First-principles data

Calculations on S substituting for Si at the (001) stacking fault in TiSi₂ (space group Fddd, no. 70) (R = 1/4[110], b < a < c setting) with PBEsol on r2SCAN geometries (remark: not checked against measurements) yield a segregation energy at the site closest to the fault plane (negative = bound) of -0.149 eV.

With RPBE on r2SCAN geometries, we obtain for Ag on Mo's site at the coherent twin boundary on (112) in Mo (space group Im-3m) (remark: not checked against measurements) a segregation energy at the site closest to the fault plane (negative = bound) of -0.287 eV and a ΔE_seg (most favorable site near the fault, negative = segregation favored) of -0.368 eV.

Calculations on one Sn atom filling a single Ta vacancy 1.2 Å beneath the Si-terminated (101̄2) facet of TaSi₂ (off-site relaxation of Sn) with rev-vdW-DF2 (remark: this method missed its lab check on pure metals; reference state: metastable, as a structure with a displaced host atom lies lower) yield a segregation energy relative to the equivalent site 4.2 Å below the surface (negative if this site is favored) of -3.29 eV.

With PBEsol on r2SCAN geometries, we obtain for interstitial Cu at the (110) antiphase boundary in InP (space group F4̄3m, no. 216) (after in-plane rigid-body translation from the ideal configuration, in the +1 charge state) (remark: not checked against measurements; the reference site may not be converged) a segregation energy at the lowest-energy site in the fault (negative = bound) of -0.010 eV and a ΔE_seg (most favorable site near the fault, negative = segregation favored) of -0.003 eV.

With PBEsol on r2SCAN geometries, we obtain for Sc substituting for Zn at a prismatic stacking fault (PSF) on (112̄0) in ZnO (space group P6₃mc, no. 186) (fault vector 1/2[11̄01], defect charge q = +1) (remark: not checked against measurements) a segregation energy at the site closest to the fault plane (negative = bound) of 0.001 eV and a ΔE_seg (most favorable site near the fault, negative = segregation favored) of -0.051 eV.

Calculations on substitutional Se on the Si site at the (4,1) stacking fault on the (0001) plane in SiC (space group P6₃mc, no. 186) (4H, Zhdanov sequence towards the Si face, q = 0) with r2SCAN (VASP) (remark: not checked against measurements; a lower structure may be missing) yield a stacking-fault segregation energy (site closest to the fault plane, bulk k-site reference, negative if favorable) of 0.073 eV and a segregation energy at the most favorable site near the fault (relative to the bulk cubic site, negative if bound) of -0.007 eV.

Calculations on substitutional Sn on the Si site 3.1 Å below the Ni-terminated δ-Ni₂Si(100) surface (b < a < c setting) with r2SCAN+rVV10 on rescaled rev-vdW-DF2 geometries (remark: the same calculation in rev-vdW-DF2 missed its lab check on pure metals) yield a segregation energy relative to the equivalent site 3.5 Å below the surface (negative if this site is favored) of 0.04 eV.

With HSE06 on r2SCAN geometries (VASP), we obtain for Sn_As at the (111) intrinsic stacking fault in InAs (space group F4̄3m, no. 216) (in the q = -1 charge state) (remark: not checked against measurements; uncertain by about 0.005 eV from the potential step across the fault) a dopant segregation energy at the site closest to the fault plane, taken from the side of the polar fault with the lower dopant energy, negative values meaning segregation is favored of 0.019 eV and a minimum segregation energy over sites near the planar fault, for the side of the polar fault on which the defect has the lower energy, negative if bound to the fault of 0.005 eV.

Calculations on interstitial B atom at a coherent twin interface on the (101̄2) plane of Ru (space group P6₃/mmc, no. 194) with r²SCAN (remark: not checked against measurements; may be too low, as whole planes slid) yield a segregation energy at the lowest-energy site in the fault (negative = bound) of -0.981 eV.

With r2SCAN (VASP), we obtain for As-site Sb at the (111) ESF in GaAs (space group F4̄3m, no. 216) (in the q = 0 charge state) (remark: not checked against measurements) a segregation energy at the site closest to the fault plane (negative = bound) of -0.008 eV and a ΔE_seg (most favorable site near the fault, negative = segregation favored) of -0.019 eV.

Calculations on interstitial H atom at a coherent twin interface on the (111) plane of BN (space group F4̄3m, no. 216) (twinned by rotation, not reflection, net charge +1) with PBEsol on r2SCAN geometries (remark: not checked against measurements) yield a minimum segregation energy over sites in the planar fault, for the side of the polar fault on which the defect has the lower energy, negative if bound to the fault of -0.051 eV and a minimum segregation energy over sites near the planar fault, for the side of the polar fault on which the defect has the lower energy, negative if bound to the fault of -0.060 eV.

Calculations on Se_As at the (111) intrinsic stacking fault in AlAs (space group F4̄3m, no. 216) (in the q = +1 charge state) with PBEsol on r2SCAN geometries (remark: not checked against measurements) yield a dopant segregation energy at the site closest to the fault plane, taken from the side of the polar fault with the lower dopant energy, negative values meaning segregation is favored of 0.025 eV and a minimum segregation energy over sites near the planar fault, for the side of the polar fault on which the defect has the lower energy, negative if bound to the fault of 0.002 eV.

Calculations on Y_Rh at the (111) intrinsic stacking fault in Rh (space group Fm3̄m, no. 225) with r²SCAN (remark: not checked against measurements) yield a segregation energy at the site closest to the fault plane (negative = bound) of -0.252 eV.

With r²SCAN, we obtain for yttrium on a copper site at a coherent twin boundary (CTB) on (111) in Cu (space group Fm3̄m, no. 225) (remark: not checked against measurements) a segregation energy at the site closest to the fault plane (negative = bound) of -0.035 eV.

With RPBE on r2SCAN geometries, we obtain for Pd on Al's site at the antiphase boundary on (110) in IrAl (space group Pm-3m) (with a shift of 1/2[1-11], after sliding sideways from the ideal structure) (remark: not checked against measurements; the reference site may not be converged) a segregation energy at the site closest to the fault plane (negative = bound) of 0.199 eV.

With r2SCAN+rVV10 on rescaled rev-vdW-DF2 geometries, we obtain for Ni/Si-terminated NiSi(111) with one Ni atom 1.7 Å below the surface replaced by Sb (lattice constants ordered b < a < c, antimony displaced from the site upon relaxation) (remark: the same calculation in rev-vdW-DF2 missed its lab check on pure metals; a host atom moved far off its site; metastable, as the impurity lies over 1 eV lower away from the site; reference state: metastable, as a structure with a displaced host atom lies over 1 eV lower) a segregation energy relative to the equivalent site 4.0 Å below the surface (negative if this site is favored) of -1.62 eV.